DFT results

Crystal, System, Theory, Remark, Initial-state In 1s binding-energy shift (relative to its element's mean in the defect-free film) [eV], Initial-state In 1s binding-energy shift (relative to the same atom without the defect) [eV]
amorphous indium gallium zinc oxide with an atomic ratio of In:Ga:Zn = 5:1:6, "In atom (neighbours O at 2.04, 2.09, 2.14, 2.16 and 2.29 Å; nearest metal In at 3.07 Å; 2.15 Å from the defect) at an O vacancy (charge +2; the missing O was bonded to 3 In; nearest metals In at 2.1 Å, In at 2.3 Å, In at 2.4 Å, In at 3.0 Å and In at 3.2 Å)", r²SCAN, "not checked against measurements; a learned potential made the glass; without the cell's charged background, about 0.2 eV higher per unit of positive charge; with the core hole its sign may differ", 0.27, 0.84
amorphous indium gallium zinc oxide with an atomic ratio of In:Ga:Zn = 2:1:3, "In atom (bonded to 6 O; 2.81 Å from the defect) at interstitial H (charge +1; as a hydroxyl; nearest metals Zn at 2.6 Å, Ga at 2.8 Å, In at 2.8 Å, In at 2.8 Å and Ga at 2.9 Å)", r²SCAN, "not checked against measurements; a learned potential made the glass; includes a lasting rearrangement of the glass; without the cell's charged background, about 0.2 eV higher per unit of positive charge; with the core hole its sign may differ", -0.27, -0.22
amorphous In-Ga mixed oxide with a molar In-to-Ga ratio of 1:5, "In atom (bonded to 4 O; 3.52 Å from the defect) at interstitial H (charge +1; as a hydroxyl; nearest metals Ga at 2.5 Å, Ga at 2.6 Å, In at 2.8 Å, Ga at 2.8 Å and Ga at 2.8 Å)", r²SCAN, "not checked against measurements; a learned potential made the glass; includes a lasting rearrangement of the glass; without the cell's charged background, about 0.2 eV higher per unit of positive charge; with the core hole its sign may differ", 0.20, -0.15
amorphous In-Ga mixed oxide with a molar In-to-Ga ratio of 2:1, "In atom (bonded to 6 O; 2.67 Å from the defect) at interstitial H (charge -1; as a hydroxyl; nearest metals Ga at 2.6 Å, In at 2.7 Å, In at 2.7 Å, In at 2.8 Å and Ga at 3.0 Å)", r²SCAN, "not checked against measurements; a learned potential made the glass; it may ionize in a larger cell; metals trap two of the electrons, and in HSE06 such forms are almost never as stable as charge +1; without the cell's charged background, about 0.2 eV higher per unit of positive charge; with the core hole its sign may differ", 0.23, 0.05
amorphous In-Ga mixed oxide with a molar In-to-Ga ratio of 1:1, "In atom (with a share of the trapped electrons; neighbours O at 2.18, 2.20, 2.27 and 2.33 Å; nearest metal Ga at 2.60 Å; 2.45 Å from the defect) at interstitial H (charge -1; as a hydroxyl; nearest metals In at 2.4 Å, Ga at 2.6 Å, In at 2.8 Å, Ga at 3.1 Å and Ga at 3.3 Å)", r²SCAN, "not checked against measurements; a learned potential made the glass; metals trap two of the electrons, and in HSE06 such forms are almost never as stable as charge +1; without the cell's charged background, about 0.2 eV higher per unit of positive charge; with the core hole its sign may differ", 0.36, 0.43
amorphous In-Ga oxide (In:Ga = 3:1), "In atom (bonded to 6 O; 2.92 Å from the defect) at interstitial H (charge +1; as a hydroxyl; nearest metals In at 2.7 Å, In at 2.7 Å, In at 2.8 Å, In at 2.9 Å and In at 3.0 Å)", r²SCAN, "not checked against measurements; a learned potential made the glass; includes a lasting rearrangement of the glass; without the cell's charged background, about 0.2 eV higher per unit of positive charge; with the core hole its sign may differ", -0.43, 0.06
amorphous In-Zn oxide (In:Zn = 2:1), "In atom (bonded to 5 O; 3.52 Å from the defect) at an O vacancy (charge 0; the missing O was bonded to 3 In; nearest metals In at 1.3 Å, In at 1.7 Å, In at 3.4 Å, Zn at 3.5 Å and In at 3.5 Å)", r²SCAN, not checked against measurements; a learned potential made the glass; the structure isn't a minimum in HSE06; it may ionize in a larger cell; includes a lasting rearrangement of the glass; with the core hole its sign may differ, 0.07, -0.13
amorphous In-Zn mixed oxide with a molar In-to-Zn ratio of 1:3, "In atom (bonded to 5 O; to 6 O without the defect; 2.66 Å from the defect) at an O vacancy (charge 0; the missing O was bonded to 3 In and 1 Zn; nearest metals In at 1.8 Å, In at 2.0 Å, Zn at 2.5 Å, In at 2.7 Å and In at 3.5 Å)", r²SCAN, not checked against measurements; a learned potential made the glass; it may ionize in a larger cell; with the core hole its sign may differ, 0.11, 0.12
amorphous In-Zn mixed oxide with a molar In-to-Zn ratio of 1:2, "In atom (bonded to 6 O; 3.80 Å from the defect) at interstitial H (charge -1; as H on metal; nearest metals Zn at 1.6 Å, In at 1.9 Å, Zn at 2.1 Å, Zn at 2.6 Å and Zn at 3.2 Å)", r²SCAN, "not checked against measurements; a learned potential made the glass; usually not the lowest form at this charge; without the cell's charged background, about 0.2 eV higher per unit of positive charge; with the core hole its sign may differ", -0.41, -0.11
amorphous In-Ga-Zn oxide (In:Ga:Zn = 4:1:1), "In atom (bonded to 5 O; 2.63 Å from the defect) at interstitial H (charge -1; as a hydroxyl; nearest metals Zn at 2.3 Å, In at 2.6 Å, In at 2.6 Å, Zn at 2.9 Å and In at 3.0 Å)", r²SCAN, "not checked against measurements; a learned potential made the glass; it may ionize in a larger cell; metals trap two of the electrons, and in HSE06 such forms are almost never as stable as charge +1; without the cell's charged background, about 0.2 eV higher per unit of positive charge; with the core hole its sign may differ", 0.06, 0.20
amorphous In-Zn mixed oxide with a molar In-to-Zn ratio of 5:1, "In atom (bonded to 6 O; 3.64 Å from the defect) (the lower in shift of 2 such) at an O vacancy (charge 0; the missing O was bonded to 3 In; nearest metals In at 1.6 Å, In at 1.9 Å, In at 2.1 Å, In at 3.6 Å and In at 3.6 Å)", r²SCAN, not checked against measurements; a learned potential made the glass; with the core hole its sign may differ, -0.29, -0.06
amorphous indium gallium zinc oxide with an atomic ratio of In:Ga:Zn = 10:1:1, "In atom (with a share of the trapped electrons; neighbours O at 2.06, 2.16, 2.18 and 2.43 Å; nearest metal In at 2.85 Å; 2.09 Å from the defect) at an O vacancy holding one H (charge -1; as H on metal; the missing O was bonded to 3 In and 1 Zn; nearest metals In at 2.1 Å, In at 2.1 Å, Zn at 2.2 Å, In at 2.6 Å and Zn at 3.7 Å)", r²SCAN, "not checked against measurements; a learned potential made the glass; it may ionize in a larger cell; metals trap two of the electrons, and in HSE06 such forms are almost never as stable as charge +1; without the cell's charged background, about 0.2 eV higher per unit of positive charge; with the core hole its sign may differ", 0.21, 0.13
a-In2O3, "In atom (bonded to 6 O; 2.74 Å from the defect) at interstitial H (charge +1; as a hydroxyl; nearest metals In at 2.6 Å, In at 2.7 Å, In at 2.7 Å, In at 2.9 Å and In at 2.9 Å)", r²SCAN, "not checked against measurements; a learned potential made the glass; without the cell's charged background, about 0.2 eV higher per unit of positive charge; with the core hole its sign may differ", -0.03, 0.22
amorphous indium gallium zinc oxide with an atomic ratio of In:Ga:Zn = 3:1:1, "In atom (bonded to 4 O; to 5 O without the defect; 2.49 Å from the defect) at interstitial H (charge +1; as a hydroxyl; nearest metals In at 2.5 Å, Ga at 2.6 Å, Zn at 2.6 Å, In at 2.6 Å and In at 2.7 Å)", r²SCAN, "not checked against measurements; a learned potential made the glass; without the cell's charged background, about 0.2 eV higher per unit of positive charge; with the core hole its sign may differ", 0.35, 0.11
amorphous In-Ga-Zn oxide (In:Ga:Zn = 2:3:1), "In atom (bonded to 6 O; 3.66 Å from the defect) at an O vacancy holding two H (charge +2; as one H on metal and a hydroxyl; the missing O was bonded to 1 In, 2 Ga and 1 Zn; nearest metals Ga at 1.8 Å, Ga at 2.3 Å, In at 2.4 Å, Zn at 2.8 Å and Ga at 3.4 Å)", r²SCAN, "not checked against measurements; a learned potential made the glass; without the cell's charged background, about 0.2 eV higher per unit of positive charge; with the core hole its sign may differ", -0.29, 0.08
amorphous In-Ga-Zn oxide (In:Ga:Zn = 1:1:2), "In atom (bonded to 4 O; to 5 O without the defect; 2.22 Å from the defect) at an O vacancy (charge 0; the missing O was bonded to 2 In and 1 Ga; nearest metals Ga at 1.5 Å, In at 1.7 Å, In at 2.2 Å, Ga at 3.3 Å and Ga at 3.5 Å)", r²SCAN, not checked against measurements; a learned potential made the glass; with the core hole its sign may differ, 0.36, 0.27